Calculated properties

Within harmonic transition-state theory on RPBE//rev-vdW-DF2, Ta(NH3)Br4(ads) → Ta(NH2)Br4(ads) + H(ads) on ε-TaN(10-11) (N termination) (remark: a reactant or product has no intact minimum) is found to have a log10(k_1/s⁻¹), forward step, T = 200 °C of 0.1, a log10(k_1/s⁻¹), forward step, T = 300 °C of 2.4 and a log10(k_1/s⁻¹), forward step, T = 400 °C of 3.9.
Within HSE06 on r²SCAN geometries, a Zn atom (bonded to 4 O at 1.88 to 2.20 Å) in amorphous Ga-Zn oxide (Ga:Zn = 2:1) (defect-free, quenched sample 2) (remark: such values missed their lab check; a learned potential made the glass) is found to have a QCC C_Q for Zn-67 of 26.2 MHz.